BeAg2GeSe4 (I-4) by r²SCAN → lattice constant a 5.936 Å, lattice constant c 10.45 Å, density 5.533 g/cm³, mean distance to the nearest neighbour 2.362 Å